Computed values

Compound; Space group; System; Theory; Remark; ²⁹Si a_iso [MHz]; Axial spin-dipolar term b of the ²⁹Si A-tensor (A∥ = a_iso + 2b) [MHz]
diamond cubic silicon; -; interstitial C adjacent to substitutional Pt, charge -1, spin 1/2, about Cs symmetry, nucleus: Si with 1 C at 1.87 Å, 3 Si at 2.30 to 2.51 Å and 1 Pt at 2.40 Å, 1.87 Å from the atom with the most spin, mean of 2 alike; HSE06 hybrid DFT; the isotropic part lacks core polarization; 28.2; -0.77
4H-silicon carbide; -; Zn at the Si position, 4H polytype, charge +1, spin 3/2, on the hexagonal site of Si, about C3v symmetry, nucleus: Si with 4 C at 1.87 to 1.89 Å, 1.87 Å from the atom with the most spin, mean of 6 alike; DD-PBE0 on HSE06 geometries; the isotropic part lacks core polarization; 7.32; -0.58
beta-Si3N4; P63/m; P on Si's site, charge -2, spin 1/2, about C1 symmetry, nucleus: Si with 4 N at 1.72 to 1.74 Å, 5.18 Å from the atom with the most spin; DD-PBE0 on HSE06 geometries; "this charge is never the stable one; the isotropic part lacks core polarization"; -4.79; -0.30
alpha-quartz SiO2; P3221; Ge on Si's site next to a vacancy of O, charge +1, spin 1/2, about C1 symmetry, nucleus: Si with 4 O at 1.61 to 1.62 Å, 3.11 Å from the atom with the most spin; HSE06 hybrid DFT; "this charge is never the stable one; the isotropic part lacks core polarization"; -28.2; -2.32